Calculated properties

Q: What does r²SCAN give for ZrNiSi2 (Cmcm, orthorhombic)?
A: The density ρ is 5.89 g/cm^3, the ΔE vs. competing phases is 9 meV atom⁻¹, the E_coh is 5.68 eV atom⁻¹ and the DOS at E_F is 0.20 per eV per atom.

Q: What does r2SCAN+D4 give for MoSeS (P-3m1, trigonal)?
A: The atomic volume is 19.6 Å³/atom.

Q: What does RPBE give for the (1 1 0) surface of chalcopyrite BeSnAs2 (I-42d, tetragonal)?
A: The H adsorption energy (RPBE) is -0.19 eV.

Task: estimate the r²SCAN result for Ti5MnCo6 (Cmmm, orthorhombic).
Answer: shear modulus G 95 GPa and Young's modulus 238 GPa

Q: What does HSE give for MnZrO3 (R3c, rhombohedral)?
A: The formation enthalpy is -2.90 eV atom⁻¹.

Task: estimate the the study of a defect (r2SCAN+rVV10, against HSE06's band edges) result for a bismuth dopant on a sulfur site in AgGaTeS (Cc, monoclinic).
Answer: defect formation energy at mid-gap under the most favorable growth conditions 1.65 eV

Q: What does GGA-PBEsol give for Y2Si (Cmcm, orthorhombic)?
A: The formation enthalpy is -0.61 eV atom⁻¹.

Task: estimate the r²SCAN result for a neutral missing nitrogen atom in Hf3SiN2 (P63/mmc, hexagonal).
Answer: vacancy-induced change in total magnetic moment 0.00 μ_B

Q: What does GGA-PBEsol give for Sc4Bi3Te (Cmmm)?
A: The formation enthalpy is -0.86 eV atom⁻¹.

Task: estimate the r²SCAN result for the (1 3 0) surface of NbMoB (Cmcm, orthorhombic).
Answer: WF 4.01 eV

Q: What does r²SCAN give for TiMnGe2 (Pbam, orthorhombic)?
A: The atomic volume is 14.8 Å³/atom.

Task: estimate the r²SCAN result for GdCoSn2 (Cmcm, orthorhombic).
Answer: shear modulus G 44 GPa and Young's modulus 112 GPa

Task: estimate the r2SCAN+rVV10 result for the (001) surface of TlLa(CO3)2 (C2/c).
Answer: ionization potential (IP) 6.59 eV

Task: estimate the r²SCAN result for Gd16Bi15PO48 (R3).
Answer: atomic volume 16.0 Å³/atom

Q: What does r²SCAN give for W15InB16 (C2, monoclinic)?
A: The shear modulus G is 175 GPa and the Young's modulus is 448 GPa.

Task: estimate the PBE0 result for Ba(C2H2O4)(C2O4)·2H2O (C2/c, monoclinic).
Answer: atomic volume 10.8 Å³/atom

Task: estimate the r²SCAN result for the (001) surface of Fe4Co5 (I4/mmm).
Answer: WF 4.04 eV

Q: What does r²SCAN give for A15 Ta3Sb?
A: The formation enthalpy is -0.16 eV atom⁻¹.

Q: What does r2SCAN+rVV10 give for a neutral missing sulfur atom in Cu2MgIn2S5 (Cm, monoclinic) (S-rich)?
A: The E_form is 2.19 eV.

Task: estimate the r²SCAN result for CeAu2In (Fm-3m) (remark: the magnetic order is undecided).
Answer: largest atom-resolved magnetic moment 0.92 μ_B, magnetisation μ_0M 0.00 T, magnitude of the spin polarisation of the Fermi-level density of states 0.00 % and energy of the lowest non-ferromagnetic order relative to the ferromagnetic state -2 meV per magnetic atom

Q: What does r²SCAN give for the (111) surface of L12 MnPt3 (Pm-3m)?
A: The surface energy is 1.79 J/m2.

Task: estimate the r²SCAN result for Sr2Mg2Zn15 (R-3m, rhombohedral).
Answer: bulk elastic modulus 66 GPa

Q: What does r2SCAN+U give for Ba5Gd8Co4O21 (I4/m, tetragonal)?
A: The density ρ is 7.51 g/cm^3 and the ΔE vs. competing phases is -9 meV atom⁻¹.

Task: estimate the the study of a defect in HSE06 (with r2SCAN's lattice and size correction) result for a tantalum dopant on a titanium site in CaTiGeO5 (C2/c, monoclinic).
Answer: E_C − E_D (HSE06) 0.35 eV and HSE06 trap depth of the deepest defect level, relative to the nearest band edge 0.35 eV

Q: What does optB86b-vdW give for Rb3As (P63/mmc, hexagonal)?
A: The magnetic moment per atom is 0.00 μB per atom.

Q: What does a hydrogen-like model (on r2SCAN+rVV10's band mass) give for a titanium interstitial in TiS2 (R-3m, rhombohedral) (remark: a hydrogen-like estimate)?
A: The E_C − E_D (HSE06) is 0.00 eV and the HSE06 trap depth of the deepest defect level, relative to the nearest band edge is 0.06 eV.

Task: estimate the r²SCAN result for Ba3Sb2O6 (P-1, triclinic).
Answer: surface V_O formation energy 3.96 eV

Q: What does HSE give for Zr2GaN (P63/mmc, hexagonal)?
A: The calculated E_gap is 0.00 eV.

Q: What does r²SCAN give for AgMg2AlS4 (I-42m, tetragonal)?
A: The formation enthalpy is -1.29 eV atom⁻¹.

Q: What does r²SCAN give for the (0 0 1) surface of Ca5Zn3 (I4/mcm, tetragonal)?
A: The surface energy is 0.61 J/m2.

Task: estimate the r²SCAN result for the (1 1 0) surface of NaSr2Ga7 (C222, orthorhombic).
Answer: surface energy 0.61 J/m2

Task: estimate the r²SCAN result for Rb6PdGe2 (R-3m).
Answer: density ρ 3.47 g/cm^3, ΔE vs. competing phases 168 meV atom⁻¹, E_coh 1.83 eV atom⁻¹ and DOS at E_F 0.34 per eV per atom